Calculated properties

At the transition-state theory on HSE06-D3(BJ)//r2SCAN+rVV10 level, the reaction SiH3CH3(g) → SiH2CH3* + H* (dissociative adsorption; SiH2CH3 goes to the Si atom and H to the Ge atom) at the two atoms of one dimer (bare Si and bare Ge) on bare Si0.5Ge0.5(001)-2×1 surface, epitaxially strained to silicon (−2.0%) (2.36 nm² slab cell) (remark: r2SCAN+rVV10 missed its lab check on barriers; one random arrangement of the alloy) shows a log10 k (s⁻¹) for barrier crossing from the adsorbed state, 800 °C of 9.6 and a log10 k (s⁻¹) for barrier crossing from the adsorbed state, 1000 °C of 10.0.
At the r²SCAN level, an O vacancy holding one H (charge 0; as H on metal; the missing O was bonded to 3 Ga; nearest metals Ga at 1.7 Å, Ga at 1.9 Å, Ga at 2.5 Å, Ga at 3.3 Å and Ga at 3.3 Å) in Ga2O3 (amorphous) (remark: not checked against measurements; a learned potential made the glass; this form is never the stable one in HSE06) shows a standard deviation of the full EPR spectrum due to In, Ga and H hyperfine splittings of 159.6 mT, a square root of the second central moment of the full EPR spectrum due to In, Ga and H hyperfine interactions without the nucleus contributing most of 15.7 mT and an effective fraction of the ~180-atom cell over which the spin is delocalised (participation ratio) of 0.020.
At the r2SCAN on r2SCAN+rVV10 geometries level, an O atom (in O3; bonded to O, and to Si of the surface) of reacted O3 (turned into CH3O3 (with CH3 from the slab, on Si)) on CH3-terminated α-cristobalite SiO2(101) (4.9 Si-CH3/nm²) (adsorbed at a surface density of 0.61 × 10¹⁴ per cm²) (remark: other products may be lower) shows a Bader effective charge of oxygen in the ground state of -0.82 e.
According to r2SCAN-D4//ωB97X-D3(BJ), gaseous RhI(CO)2 (name: dicarbonyliodorhodium) (remark: not checked against measurements; probably a little low, as the bonds to iodine come out too short) has an EA_v of 1.94 eV and an anion VDE of 2.82 eV.